First-principles data

- OH-covered am-InGaZnO4 in a rearranged geometry, with 0.9 × 10¹⁴ OH/cm² replaced by Br, lateral cell area of 1.16 nm²: HSE06//r2SCAN+rVV10 (remark: one patch of a glass that a learned potential made) shift of the vacuum level from the unmodified surface (against the potential deep in the slab) 0.52 eV
- structurally rearranged NH2- and NH-functionalized amorphous Si3N4 that has adsorbed 5.2 HCl molecules per square nanometer, lateral cell area of 1.16 nm²: HSE06//r2SCAN+rVV10 (remark: a rebuilt layer, which a real surface needn't reach; one patch of a glass that a learned potential made) shift of the vacuum level from the unmodified surface (against the potential deep in the slab) 0.69 eV
- OH-terminated a-SiO2 with 1.4 HCl/nm² adsorbed (rearranged structure), lateral cell area of 1.45 nm²: rev-vdW-DF2//r2SCAN+rVV10 (remark: a rebuilt layer, which a real surface needn't reach; one patch of a glass that a learned potential made) shift of the vacuum level from the unmodified surface (against the potential deep in the slab) 0.65 eV
- initially clean InP(110) after adsorption of 4.1 H atoms per nm², lateral cell area of 1.47 nm²: rev-vdW-DF2//r2SCAN+rVV10 (remark: r2SCAN+rVV10 missed its lab check on level shifts) shift of the vacuum level from the unmodified surface (against the potential deep in the slab) -0.12 eV
- a rearranged form of amorphous HfO2 with F, after adsorbing 5.0 HF per nm², 1.20 nm² cell: RPBE//r2SCAN+rVV10 (remark: a rebuilt layer, which a real surface needn't reach; one patch of a glass that a learned potential made) shift of the vacuum level from the unmodified surface (against the potential deep in the slab) -0.08 eV
- AlN(10-10), with one F on each top Al and one H on each top N, after replacing 4.3 N per nm² by 3 F each, lateral cell area of 0.93 nm²: HSE06//r2SCAN+rVV10 (remark: a rebuilt layer, which a real surface needn't reach) shift of the vacuum level from the unmodified surface (against the potential deep in the slab) -2.14 eV
- Si(110), with one H on each top Si atom, after replacing 2.4 H per nm² by F, 1.25 nm² cell: HSE06//r2SCAN+rVV10 (remark: r2SCAN+rVV10 missed its lab check on level shifts) shift of the vacuum level from the unmodified surface (against the potential deep in the slab) 0.45 eV
- hydroxylated α-Al2O3(0001), with 15.3 bridging OH per nm², after replacing 0.7 OH per nm² by Br, 1.37 nm² cell: RPBE//r2SCAN+rVV10 shift of the vacuum level from the unmodified surface (against the potential deep in the slab) 1.00 eV
- H-decorated MoS2 single layer, 2.9 H adatoms per nm², lateral cell area of 1.40 nm²: RPBE//r2SCAN+rVV10 shift of the vacuum level from the unmodified surface (against the potential deep in the slab) -0.12 eV
- hydroxylated MgO(111), with 13.1 bridging OH per nm², after replacing 3.3 OH per nm² by Cl, 0.92 nm² cell: rev-vdW-DF2//r2SCAN+rVV10 shift of the vacuum level from the unmodified surface (against the potential deep in the slab) 2.21 eV
- hydroxylated wurtzite-structure ZnO(0001) with 5.6 bridging OH per nm², following replacement of 0.9 OH per nm² with Cl, lateral cell area of 1.08 nm²: rev-vdW-DF2//r2SCAN+rVV10 (remark: a rebuilt layer, which a real surface needn't reach; the polar slab has an unscreened field) shift of the vacuum level from the unmodified surface (against the potential deep in the slab) 0.70 eV
- rearranged fluorinated m-ZrO2(-111) with surface F, after 3.0 O/nm² are each replaced by 2 F, lateral cell area of 1.33 nm²: RPBE//r2SCAN+rVV10 (remark: a rebuilt layer, which a real surface needn't reach) shift of the vacuum level from the unmodified surface (against the potential deep in the slab) -0.22 eV